{"formula": "Na2Li2NpO4", "sg": "C2/m, no. 12", "xc": "r²SCAN", "electron mass parallel to the b-axis [m_0]": 2.8, "m_e* at 6° from the ab-plane normal [m_0]": 7.0, "electron effective mass at 6° from the a axis [m_0]": 25}
{"formula": "KNaTiS3", "sg": "Cmcm", "xc": "r²SCAN+rVV10", "conduction-band effective mass along c [m_0]": 0.45, "electron effective mass m_e* along the a direction [m_0]": 1.0, "electron mass parallel to the b-axis [m_0]": 11}
{"formula": "CCl4", "sg": "P2_1/c, no. 14", "xc": "r²SCAN+rVV10", "electron mass parallel to the b-axis [m_0]": 3.2, "electron m* at 15° relative to [101] [m_0]": 10, "electron m* at 14° relative to [10−1] [m_0]": 15}
{"formula": "V(C4O4)(OH)·3H2O", "sg": "P-1, no. 2", "xc": "r²SCAN+U+rVV10", "electron m* at 12° relative to [10−1] [m_0]": 49}
{"formula": "Cs2AgHgCl6", "sg": "I4/mmm", "xc": "r²SCAN+rVV10", "electron effective mass in the ab plane [m_0]": 1.6, "conduction-band effective mass along c [m_0]": 0.86}
{"formula": "Sr2AgIrO6", "sg": "P-1", "xc": "r²SCAN", "electron m* at 5° relative to [1−10] [m_0]": 1.8, "conduction-band effective mass at 6° from the c axis [m_0]": 3.0, "electron m* at 10° relative to [110] [m_0]": 14}
{"formula": "Y4Al2O9", "sg": "P21/c", "xc": "r²SCAN", "m_e* at 33° from the ab-plane normal [m_0]": 0.49, "electron mass parallel to the b-axis [m_0]": 0.51, "electron effective mass at 33° from the a axis [m_0]": 0.54}
{"formula": "Ga2GeO5", "sg": "Cmcm", "xc": "r²SCAN", "conduction-band effective mass along c [m_0]": 0.27, "electron effective mass m_e* along the a direction [m_0]": 0.29, "electron mass parallel to the b-axis [m_0]": 0.30}
{"formula": "NiSeO4", "sg": "Pmn2_1, no. 31", "xc": "r²SCAN+U", "conduction-band effective mass along c [m_0]": 0.46, "electron mass parallel to the b-axis [m_0]": 0.46, "electron effective mass m_e* along the a direction [m_0]": 0.63}
{"formula": "Ca2BiVO6", "sg": "Cmc21", "xc": "r²SCAN", "electron effective mass m_e* along the a direction [m_0]": 7.2, "conduction-band effective mass along c [m_0]": 17, "electron mass parallel to the b-axis [m_0]": 44}
{"formula": "LiGeTaO5", "sg": "C2/c, no. 15", "xc": "r²SCAN", "conduction-band effective mass at 4° from the c axis [m_0]": 0.65, "m_e* at 4° from the (100) plane normal [m_0]": 1.7, "electron mass parallel to the b-axis [m_0]": 4.1}
{"formula": "C20H15AuN2Sn", "sg": "C2/c", "xc": "r²SCAN+rVV10", "conduction-band effective mass at 7° from the c axis [m_0]": 2.4, "m_e* at 7° from the (100) plane normal [m_0]": 9.6, "electron mass parallel to the b-axis [m_0]": 46}
{"formula": "C24H16Mo3N4O9", "sg": "C2, no. 5", "xc": "r²SCAN+rVV10", "conduction-band effective mass at 13° from the c axis [m_0]": 17, "electron mass parallel to the b-axis [m_0]": 32, "m_e* at 13° from the (100) plane normal [m_0]": 39}
{"formula": "LiNdP4N8", "sg": "Pnma, no. 62", "xc": "r²SCAN", "conduction-band effective mass along c [m_0]": 1.8, "electron mass parallel to the b-axis [m_0]": 1.8, "electron effective mass m_e* along the a direction [m_0]": 2.4}
{"formula": "C10H18O4", "sg": "P-1", "xc": "r²SCAN+rVV10", "electron effective mass at 10° from the a axis [m_0]": 1.7, "electron effective mass at 13° from the normal to the ac plane [m_0]": 5.3}
{"formula": "CsGdMnSe3", "sg": "Cmcm, no. 63", "xc": "r²SCAN+rVV10", "conduction-band effective mass along c [m_0]": 2.1, "electron effective mass m_e* along the a direction [m_0]": 2.7, "electron mass parallel to the b-axis [m_0]": 24}
{"formula": "SbTeBr", "sg": "P3m1", "xc": "r²SCAN+rVV10", "electron effective mass in the ab plane [m_0]": 0.16, "conduction-band effective mass along c [m_0]": 0.57}
{"formula": "NaCa2InF8", "sg": "Pmmm, no. 47", "xc": "r²SCAN", "electron effective mass m_e* along the a direction [m_0]": 0.65, "electron mass parallel to the b-axis [m_0]": 0.69, "conduction-band effective mass along c [m_0]": 1.1}
{"formula": "SrSnB2S6", "sg": "R-3", "xc": "r²SCAN", "electron effective mass in the ab plane [m_0]": 0.67, "conduction-band effective mass along c [m_0]": 3.1}
{"formula": "C2HO2Br3", "sg": "C2/c, no. 15", "xc": "r²SCAN+rVV10", "m_e* at 3° from the (100) plane normal [m_0]": 2.0, "electron mass parallel to the b-axis [m_0]": 5.0, "conduction-band effective mass at 3° from the c axis [m_0]": 7.4}
{"formula": "RbNaHg2Br6", "sg": "R-3, no. 148", "xc": "r²SCAN+rVV10", "electron effective mass in the ab plane [m_0]": 0.51, "conduction-band effective mass along c [m_0]": 0.75}
{"formula": "GdYO2Te", "sg": "I4mm, no. 107", "xc": "r²SCAN", "electron effective mass in the ab plane [m_0]": 1.2}
{"formula": "Rb2WCl4F2", "sg": "C2/m, no. 12", "xc": "r²SCAN+U+rVV10", "electron effective mass m_e* along the a direction [m_0]": 12, "electron mass parallel to the b-axis [m_0]": 30}
{"formula": "Y2Ag3BiSe6", "sg": "C2/m, no. 12", "xc": "r²SCAN", "electron mass parallel to the b-axis [m_0]": 0.18, "conduction-band effective mass at 4° from the c axis [m_0]": 0.66, "m_e* at 4° from the (100) plane normal [m_0]": 6.1}
{"formula": "CuMnGaS3", "sg": "Cm, no. 8", "xc": "r²SCAN", "electron mass parallel to the b-axis [m_0]": 0.23, "m_e* at 6° from the ab-plane normal [m_0]": 0.39, "electron effective mass at 6° from the a axis [m_0]": 0.81}
{"formula": "Ba3Sc2F12", "sg": "P4/mbm, no. 127", "xc": "r²SCAN", "electron effective mass in the ab plane [m_0]": 16, "conduction-band effective mass along c [m_0]": 11}
{"formula": "AlOF", "sg": "Pnma, no. 62", "xc": "r²SCAN", "conduction-band effective mass along c [m_0]": 0.46, "electron mass parallel to the b-axis [m_0]": 0.47, "electron effective mass m_e* along the a direction [m_0]": 0.47}
{"formula": "FrNa2SbS4", "sg": "I-42m, no. 121", "xc": "r²SCAN+rVV10", "electron effective mass in the ab plane [m_0]": 1.1, "conduction-band effective mass along c [m_0]": 0.87}
{"formula": "Rb3K3CrBr8", "sg": "C2/m, no. 12", "xc": "r²SCAN+U+rVV10", "electron mass parallel to the b-axis [m_0]": 5.0, "conduction-band effective mass along c [m_0]": 8.6}
{"formula": "M-YTaO4", "sg": "C2/c, no. 15", "xc": "r²SCAN", "conduction-band effective mass at 6° from the c axis [m_0]": 1.1, "m_e* at 6° from the (100) plane normal [m_0]": 1.8, "electron mass parallel to the b-axis [m_0]": 2.2}
{"formula": "Sr3Si4P6", "sg": "P2_1/m, no. 11", "xc": "r²SCAN", "electron effective mass m_e* along the a direction [m_0]": 0.17, "electron mass parallel to the b-axis [m_0]": 1.6, "m_e* (⊥ ab) [m_0]": 4.8}
{"formula": "Ag2Sb2S5", "sg": "P-1, no. 2", "xc": "r²SCAN", "electron m* at 7° relative to [111] [m_0]": 0.088, "electron effective mass at 7° from the a axis [m_0]": 0.41, "electron m* at 13° relative to [01−1] [m_0]": 1.5}